Calculated properties

## SiH2Cl* → SiHCl* + H* on Ru(0001)
rev-vdW-DF2 results
remark: not checked against measurements
reaction energy (each species adsorbed separately): -0.21 eV

## amorphous InGaZnO4 of low density (5.24 g/cm³), O atom (bonded to 1 In and 2 Ga; 2.95 Å from the defect) at interstitial H (charge +1; as a hydroxyl; nearest metals Ga at 2.4 Å, Zn at 2.4 Å, In at 3.1 Å, Ga at 3.3 Å and Ga at 3.3 Å)
HSE06 on r2SCAN geometries results
remark: such values missed their lab check; a learned potential made the glass
quadrupole coupling C_Q of ¹⁷O: 4.86 MHz

## bare Ir(111), surface Ir atom (bonded to 9 Ir, and to W of the adsorbate; 0.3 Å above the adsorbate-free surface's top heavy atom) beside the adsorbed product of the step WF5* → WF4* + F* (earlier: WF6 dissociates at its bond to F), coverage 0.98 per nm²
RPBE ΔSCF on r2SCAN+rVV10 geometries results
remark: its lab check passed, but had no case like this; the product may have lower forms
core-level Ir 4f7/2 binding energy (from the Fermi level, calibrated to one measured line): 60.91 eV
core-level Ir 4f7/2 binding-energy shift (relative to the substrate's own line): 0.10 eV

## ZrCl4 adsorbed on Cl-terminated Si(100)-(2×1) with one Cl per dimer atom, molecular adsorption, coverage 0.85 nm⁻²
r2SCAN+rVV10 results
shortest nonbonded distance from adsorbate Zr to surface Cl: 3.66 Å
largest change in Zr-Cl bond length on adsorption: 0.008 Å

## (101) face of alpha-cristobalite SiO2 carrying 4.9 hydroxyls per square nanometre as single silanols, O atom (in Cl2HHfO; bonded to H and Hf; accepting an H bond from O) of the adsorbed product of the step O-HfCl3* + H2O → O-HfCl2(OH)* + HCl (earlier: HfCl4 binds at O-H and loses Cl as HCl), surface coverage 0.61 nm⁻²
r2SCAN ΔSCF on r2SCAN+rVV10 geometries results
remark: not checked against measurements; the product may have lower forms
core-level O 1s binding-energy shift (relative to O bonded to 2 H in gaseous H2O): -1.84 eV
initial-state part of the O 1s shift (relative to O bonded to 2 H in gaseous H2O): 0.73 eV
final-state (screening) part of the O 1s shift (relative to O bonded to 2 H in gaseous H2O): -2.57 eV

## amorphous Ga2O3, O atom (bonded to 3 Ga; 2.57 Å from the defect) at an O vacancy holding one H (charge -1; as H on metal; the missing O was bonded to 3 Ga; nearest metals Ga at 1.6 Å, Ga at 1.9 Å, Ga at 2.4 Å, Ga at 3.2 Å and Ga at 3.5 Å)
HSE06 on r2SCAN geometries results
remark: such values missed their lab check; a learned potential made the glass; metals trap two of the electrons, and in HSE06 such forms are almost never as stable as charge +1
quadrupole coupling C_Q of ¹⁷O: 4.86 MHz

## bare RuAl(110), B atom (in B2H4; bonded to 2 H and B, and to 2 Ru of the surface) of reacted B2H6 (split into B2H4 (on Ru) and 2 × H (on Ru)), coverage 1.00 per nm²
r2SCAN ΔSCF on r2SCAN+rVV10 geometries results
remark: its lab check passed, but had no case like this; other products may be lower
core-level B 1s binding energy (from the Fermi level, calibrated to one measured line): 189.34 eV

## the aqueous equilibrium [Au(H2O)4]³⁺ + C3H3N2⁻ ⇌ [Au(C3H4N2)(OH)(H2O)2]²⁺ + H2O, ligand, in any protonation state: pyrazole
ωB97M-V/SMD//B3LYP-D4 with 12 explicit outer waters plus a DLPNO-CCSD(T) correction found without them results
remark: the same calculation in ωB97M-V/SMD missed its lab check; the method's mean absolute error on like measurements is 2.3 log units
log10 of the binding constant at 25 °C: 29.7